DFT results

formula & system & method & remark & result \\
\hline
reaction MoO2Cl2* + Si* → MoO2Cl* + SiCl* on Mo/Si-terminated tetragonal MoSi2(110) & - & r²SCAN+rVV10//rev-vdW-DF2 & this method puts whole depositions too far uphill & reaction energy E_rxn, non-interacting separate adsorbates 0.49 eV \\
reaction Ti(cyclo[CCHCHCHCH])(Cp)* → Ti(Cp)* + cyclo[CCHCHCHCH]* on Si-terminated C54-TiSi2(111) & - & optB88-vdW//rev-vdW-DF2 & this method puts whole depositions too far uphill; the surface itself rearranges & reaction energy E_rxn, non-interacting separate adsorbates -0.10 eV \\
methylated amorphous SiO2 (a model of SiOCH), with 2.8 Si-CH3 and 1.4 OH per nm² & reaction O-H* + SiMe2Cl2 → O-SiMe2Cl* + HCl (SiMe2Cl2 = dichlorodimethylsilane), 1.45 nm² cell & optB88-vdW//r²SCAN+rVV10 & not checked against measurements; one patch of a glass that a learned potential made; the slab may have a lower form & adsorbed-product state energy with respect to the isolated reactants -0.91 eV; reaction energy between isolated reactants and isolated products -0.53 eV; by-product desorption energy 0.38 eV \\
the reaction NH3* + I* → NH2* + HI* on Si-terminated MnP-type RhSi(011) (axes b < a < c) & - & optB88-vdW//rev-vdW-DF2 & not checked against measurements & reaction energy E_rxn, non-interacting separate adsorbates 1.15 eV \\
Si0.5Ge0.5(100)-(2×1), with one H on each dimer atom & etch step (*Ge)2(*SiH)GeH + F2(g) → (*Ge)(*SiH)GeHF + *GeF (F2 breaking the Ge-Ge back bond), surface unit cell of 1.22 nm² & rev-vdW-DF2//r²SCAN+rVV10 & not checked against measurements; one random arrangement of the alloy & reaction energy from the separated reactants to the product -5.34 eV \\
the reaction cyclo[CH(SiCl2)CHCHCHCH]* → (Cp)* + SiCl2* on Ni/Si-terminated NiSi(111) & - & rev-vdW-DF2 & not checked against measurements & reaction energy E_rxn, non-interacting separate adsorbates -0.20 eV \\
*Co(CH3)Cl + *H → *CoCl + *CH4 on Co(0001) & - & r²SCAN+rVV10//rev-vdW-DF2 & this method puts whole depositions too far uphill & reaction energy E_rxn, non-interacting separate adsorbates 0.18 eV \\
Al(CH3)3Br* dissociation into Al(CH3)2Br* and CH3* on Mo(321) & - & optB88-vdW//rev-vdW-DF2 & this method puts whole depositions too far uphill & reaction energy E_rxn, non-interacting separate adsorbates -1.38 eV \\
amorphous Si3N4 slab bearing 4.3 NH2 and 4.3 NH per square nanometer of surface & etch step (*N)2(*NH)Si(NH2) + H2O(g) → (*N)2(*NH)Si(OH) + NH3(g) (H2O replacing NH2), reacting Si initially has N nearest neighbors at 1.71, 1.71, 1.81 and 1.85 Å and loses its bond to the one at 1.71 Å, 1.16 nm² cell & rev-vdW-DF2//r²SCAN+rVV10 & not checked against measurements; its edge-sharing tetrahedra may be unusually reactive; one patch of a glass that a learned potential made; one site of one small amorphous model; other bonds change too; the surface is metastable, as it has a lower form & ΔE_rxn with reactants and products at infinite separation -0.26 eV; E(adsorbed products) − E(separated reactants) -0.81 eV \\
*CCH2CHC → *CCHCHC + *H over Ru(0001) & - & r²SCAN+rVV10//rev-vdW-DF2 & not checked against measurements & reaction energy E_rxn, non-interacting separate adsorbates -0.47 eV \\
amorphous Al2O3 film surface with an areal OH density of 7.2/nm² & reaction PhPO3H2 → C6H6O3P* + H* (by O-H scission; PhPO3H2 = phenylphosphonic acid), 1.11 nm² surface unit cell & ωB97M-V//r²SCAN+rVV10 & not checked against measurements; one patch of a glass that a learned potential made; other bonds change too; the slab has a lower form & energy change from isolated reactants to adsorbed products, surface annealed -2.53 eV \\
otherwise H-terminated 4H-SiC(000-1) with bilayer steps & reaction SiHCl(g) → SiHCl* (addition to dangling bonds; one Si atom bonds to the bare site) at a bare Si atom at a step's edge, H adsorbed on a neighbouring Si atom, 2.62 nm² slab cell & HSE06-D3(BJ)//r²SCAN+rVV10 & not checked against measurements & reaction energy relative to the separated reactants -2.60 eV \\